polar orthorhombic (Pca21) HfO₂ with Gd on 3.12% of the cation sites and Nb on 3.12% of the cation sites, zero stress, single Hf₃₀GdNbO₆₄ SQS, homogeneous polarization switching via Pbcm, O ions crossing the cation planes
functional: r2SCAN+rVV10
remark: 4f levels left out
V/N_cation at the transition state: 32.46 Å³
calculated electronic band gap (at the transition state): 3.72 eV

polar orthorhombic (Pca21) ZrO2 with Gd on 6.25% of the cation sites and Ta on 6.25% of the cation sites, stress-free, one quasi-random Zr28Gd2Ta2O64 cell, uniform polarization reversal through the tetragonal structure
functional: r2SCAN+rVV10
remark: 4f levels left out
V/N_cation at the transition state: 34.27 Å³
calculated electronic band gap (at the transition state): 4.30 eV

polar orthorhombic (Pca21) ZrO2 with Y on 6.25% of the cation sites and Ta on 6.25% of the cation sites, stress-free, one quasi-random Zr28Y2Ta2O64 cell, uniform polarization reversal with oxygen crossing the cation planes, through Pbcm
functional: r2SCAN+rVV10
V/N_cation at the transition state: 33.20 Å³
calculated electronic band gap (at the transition state): 4.20 eV

rocksalt AlN co-doped with 2.08% Be on the cation sublattice and 2.08% O on the anion sublattice, no applied stress, one SQS realization with cell contents Al₄₇BeN₄₇O
functional: r2SCAN+rVV10
cell volume normalized per cation site: 16.37 Å³

Hf₀.₅Zr₀.₅O₂ with the monoclinic P21/c structure, Ba acceptors on 3.12% of the cation sublattice, O-site vacancies (1.56%) providing charge compensation, epitaxial constraint: polar phase (111), biaxial strain 0%, orientation of lowest energy for this phase, 1 SQS, Zr₁₆Hf₁₅BaO₆₃
functional: r2SCAN+rVV10
remark: the monoclinic phase is strongly distorted
cell volume normalized per cation site: 35.62 Å³
average biaxial film stress σ_f (compressive negative): 2.8 GPa

(Ta, N)-codoped Pbcn Hf₀.₅Zr₀.₅O₂ with 6.25% of the cations replaced by Ta and 3.12% of the anions by N, no applied stress, one SQS realization with cell contents Hf₁₅Zr₁₅Ta₂O₆₂N₂
functional: r2SCAN+rVV10
cell volume normalized per cation site: 36.50 Å³

antipolar orthorhombic (Pbca) HfO2 with Y on 12.5% of the cation sites, Si on 6.25% of the cation sites and compensating vacancies on 3.12% of the O sites, stress-free, one quasi-random Hf26Y4Si2O62 cell
functional: r2SCAN+rVV10
cell volume normalized per cation site: 33.40 Å³

tetragonal (P42/nmc) HfO2 with Ba on 6.25% of the cation sites and compensating vacancies on 3.12% of the O sites, clamped to the polar phase's (001) plane at 0% biaxial strain, in its own lowest orientation, one quasi-random Hf30Ba2O62 cell
functional: r2SCAN+rVV10
remark: the tetragonal cell is distorted, and is tetragonal only on average
cell volume normalized per cation site: 33.79 Å³
average biaxial film stress σ_f (compressive negative): -1.4 GPa

polar orthorhombic (Pca21) Hf₀.₅Zr₀.₅O₂ with Fe on 6.25% of the cation sites and compensating vacancies on 1.56% of the O sites, σ = 0, one Hf₁₅Zr₁₅Fe₂O₆₃ SQS supercell, coherent polarization reversal with polar/spacer layer exchange
functional: r2SCAN+rVV10
remark: another path to the same state is lower
V/N_cation at the transition state: 35.55 Å³
calculated electronic band gap (at the transition state): 2.02 eV

polar orthorhombic ZrO₂ (space group Pca2₁), film orientation (011), biaxial strain ε = +2%
functional: r2SCAN+rVV10
cell volume normalized per cation site: 34.72 Å³
mean polar displacement of the anions from their fluorite sites: 0.267 Å
average biaxial film stress σ_f (compressive negative): 6.5 GPa

wurtzite AlN co-doped with Zn (4.17% of cation sites) and Hf (4.17% of cation sites), no applied stress, one SQS realization with cell contents Al₄₄Zn₂Hf₂N₄₈
functional: r2SCAN+rVV10
cell volume normalized per cation site: 21.20 Å³
c/a ratio: 1.596
average internal structural parameter u: 0.3826

ZrO₂ in the polar orthorhombic (Pca2₁) phase with anion-site N (3.12%) and compensating vacancies on 1.56% of the O sites, zero stress, Zr₃₂O₆₁N₂ supercell, homogeneous switching with the polar and spacer layers exchanging roles
functional: r2SCAN+rVV10
V/N_cation at the transition state: 34.12 Å³
calculated electronic band gap (at the transition state): 3.47 eV

layered hexagonal (held flat) Al0.75Sc0.25N with Y on 16.7% of the cation sites, clamped to the wurtzite phase's (0001) plane at +2% biaxial strain, one quasi-random Al28Sc12Y8N48 cell
functional: r2SCAN+rVV10
cell volume normalized per cation site: 23.04 Å³
c/a ratio: 1.332
average biaxial film stress σ_f (compressive negative): -10.2 GPa

wurtzite AlN co-doped with Mg (8.33% of cation sites) and Hf (8.33% of cation sites), (0001) film, in-plane biaxial strain +2%, a single quasi-random Al₄₀Mg₄Hf₄N₄₈ configuration
functional: r2SCAN+rVV10
cell volume normalized per cation site: 22.27 Å³
c/a ratio: 1.520
average internal structural parameter u: 0.3940
average biaxial film stress σ_f (compressive negative): 7.5 GPa

polar orthorhombic (Pca21) ZrO2 with Al on 6.25% of the cation sites and Ta on 6.25% of the cation sites, stress-free, one quasi-random Zr28Al2Ta2O64 cell, uniform polarization reversal with the polar and spacer layers swapping roles
functional: r2SCAN+rVV10
remark: the band's highest image may be no saddle; another path to the same state is lower
V/N_cation at the transition state: 35.97 Å³
calculated electronic band gap (at the transition state): 4.55 eV

tetragonal (P42/nmc) HfO2 with Sm on 18.8% of the cation sites and compensating vacancies on 4.69% of the O sites, stress-free, one quasi-random Hf26Sm6O61 cell
functional: r2SCAN+rVV10
remark: the tetragonal cell is distorted, and is tetragonal only on average; nearer to cubic than to tetragonal
cell volume normalized per cation site: 34.04 Å³

non-polar orthorhombic (Pbcn) HfO2 with Al on 3.12% of the cation sites and Nb on 3.12% of the cation sites, stress-free, one quasi-random Hf30AlNbO64 cell
functional: r2SCAN+rVV10
cell volume normalized per cation site: 36.01 Å³

tetragonal (P42/nmc) Hf0.5Zr0.5O2 with Y on 3.12% of the cation sites and H on 1.56% of the anion sites, stress-free, one quasi-random Zr16Hf15YO63H cell
functional: r2SCAN+rVV10
cell volume normalized per cation site: 33.38 Å³

oxygen-deficient ferroelectric o-phase Hf₀.₅Zr₀.₅O₂ (Pca2_1), uncompensated, O-site vacancy fraction 3.12%, (111) film, in-plane biaxial strain +2%, a single quasi-random Hf₁₆Zr₁₆O₆₂ configuration
functional: r2SCAN+rVV10
cell volume normalized per cation site: 34.16 Å³
mean polar displacement of the anions from their fluorite sites: 0.285 Å
average biaxial film stress σ_f (compressive negative): 6.8 GPa

ZrO₂ in the tetragonal P42/nmc structure with Ba replacing 3.12% of the cations, charge-balanced by vacancies on 1.56% of the O sites, epitaxial constraint: polar phase (111), biaxial strain -2%, orientation of lowest energy for this phase, 1 SQS, Zr₃₁BaO₆₃
functional: r2SCAN+rVV10
remark: the tetragonal cell is distorted, and is tetragonal only on average
cell volume normalized per cation site: 33.97 Å³
average biaxial film stress σ_f (compressive negative): -1.9 GPa

Fe-substituted Pbca ZrO₂ (antipolar orthorhombic), Fe/(all cations) = 18.8%, compensating O vacancy site fraction = 4.69%, no applied stress, one SQS realization with cell contents Zr₂₆Fe₆O₆₁
functional: r2SCAN+rVV10
cell volume normalized per cation site: 33.11 Å³
N↑ − N↓ spin moment per cell, starting from parallel spins: 30 Bohr magnetons

layered hexagonal (held flat) GaN with Gd on 8.33% of the cation sites, clamped to the wurtzite phase's (0001) plane at -2% biaxial strain, one quasi-random Ga44Gd4N48 cell
functional: r2SCAN+rVV10
cell volume normalized per cation site: 24.59 Å³
c/a ratio: 1.782
average biaxial film stress σ_f (compressive negative): -16.6 GPa

ZnO (wurtzite), In content 12.5% of cation sites, compensating cation vacancies 6.25% of cation sites, no applied stress, one SQS realization with cell contents Zn₃₉In₆O₄₈
functional: r2SCAN+rVV10
cell volume normalized per cation site: 23.96 Å³
c/a ratio: 1.561
average internal structural parameter u: 0.4033

wurtzite ZnO with Ca on 8.33% of the cation sites, (0001) film at +3% biaxial strain, one quasi-random Zn44Ca4O48 cell
functional: r2SCAN+rVV10
cell volume normalized per cation site: 24.60 Å³
c/a ratio: 1.485
average internal structural parameter u: 0.4034
average biaxial film stress σ_f (compressive negative): 5.2 GPa